{"formula": "In-P bond breaking by HF(aq) in InP modeled as an In(OH)2(H2O)-PH2 cluster", "case": "plus 4 explicit H2O, etchant conc. 1 M, route beginning with attachment of the incoming group to the metal", "xc": "PBE0-D3(BJ)/SMD//B3LYP-D4", "remark": "this method missed its lab check; the metal has fewer neighbors than in many solids, so may react far more easily than its film; the metal may hold too few waters; ωB97M-V's barriers on metals are below measured ones", "maximum Gibbs energy rise from the reactants or any on- or off-path minimum to a later transition state at 25 °C [kJ/mol]": 75.5, "log10 of the Eyring rate constant per bond (s⁻¹) at 25 °C and 1 M etchant": -0.4}
{"formula": "aqueous cleavage of the Si-O bond of SiF-O at a corner of the cube Si8O12, whose other corners bear H (a cluster model of SiO2) by water (helped by H3PO4)", "case": "extra explicit waters: 3, etchant: 1 M, mechanism: associative", "xc": "ωB97M-V/C-PCM//B3LYP-D4", "remark": "this method missed its lab check", "overall free-energy barrier ΔG‡ (25 °C, largest climb from the reactants or any earlier minimum) [kJ/mol]": 86.3, "log10 of the Eyring rate constant per bond (s⁻¹) at 25 °C and 1 M etchant": -2.3}
{"formula": "F⁻-induced scission of the Ge–O bond of GeF3-OSi(OH)3 (a model cluster for Ge silicate) in water", "case": "3 additional explicit H₂O, etchant at 1 mol L⁻¹, alternative pathway (associative) rather than the lowest found", "xc": "ωB97M-V/C-PCM//B3LYP-D4", "remark": "this method missed its lab check; rough, as a constrained structure stands in for a saddle", "overall free-energy barrier ΔG‡ (25 °C, largest climb from the reactants or any earlier minimum) [kJ/mol]": 36.0}
{"formula": "aqueous cleavage of the Si-O bond of Si(OH)3-OC2H5 (a cluster model of deposited SiO2) by HF", "case": "extra explicit waters: 3, etchant: 1 M, mechanism: associative", "xc": "r²SCAN-D4/SMD//B3LYP-D4", "remark": "this method missed its lab check", "overall free-energy barrier ΔG‡ (25 °C, largest climb from the reactants or any earlier minimum) [kJ/mol]": 58.4, "log10 of the Eyring rate constant per bond (s⁻¹) at 25 °C and 1 M etchant": 2.6}
{"formula": "aqueous cleavage of the Si-O bond of SiF3-OAl(OH)3⁻ (a cluster model of a silicate of Al) by F⁻", "case": "extra explicit waters: 3, etchant: 1 M, mechanism: associative", "xc": "LC-ωPBE-D3(BJ)/SMD//B3LYP-D4", "remark": "this method missed its lab check; continuum solvation is poor at so high a charge; the metal has fewer neighbors than in many solids, so may react far more easily than its film; the metal may hold too few waters; forms with a further bridge, which can be much lower, were left out", "overall free-energy barrier ΔG‡ (25 °C, largest climb from the reactants or any earlier minimum) [kJ/mol]": 49.7, "log10 of the Eyring rate constant per bond (s⁻¹) at 25 °C and 1 M etchant": 4.1}
{"formula": "aqueous H2O2/HCl oxidation of the corner SiF-Si bond on an H-terminated Si10 cage representing Si(111)", "case": "3 additional explicit water molecules, 1 M preassociated etchant, stepwise oxidation", "xc": "ωB97M-V/C-PCM//B3LYP-D4", "remark": "this method missed its lab check", "overall free-energy barrier ΔG‡ (25 °C, largest climb from the reactants or any earlier minimum) [kJ/mol]": 112.0, "base-10 logarithm of the per-bond Eyring rate in s⁻¹ at 25 °C and a pre-associated etchant concentration of 1 mol L⁻¹": -6.8}
{"formula": "aqueous cleavage of the Si-O bond of Si-OH at a corner of the cube Si8O12, whose other corners bear H (a cluster model of SiO2) by water", "case": "extra explicit H2O: 3, medium: pure water, mechanism: associative", "xc": "ωB97M-V/C-PCM//B3LYP-D4", "remark": "this method missed its lab check", "overall free-energy barrier ΔG‡ (25 °C, largest climb from the reactants or any earlier minimum) [kJ/mol]": 110.5, "log10 of the Eyring rate constant per bond (s⁻¹) in pure water at 25 °C": -6.6}
{"formula": "the aqueous cleavage of the Ge-O bond of Ge(OH)F2-OSiH3 (a cluster model of SiGe's oxide) by H3PO4", "case": "3 further explicit waters, etchant at 1 mol/L, an alternative to the lowest path found, associative path", "xc": "ωB97M-V/C-PCM//B3LYP-D4", "remark": "this method missed its lab check", "overall free-energy barrier ΔG‡ (25 °C, largest climb from the reactants or any earlier minimum) [kJ/mol]": 48.3}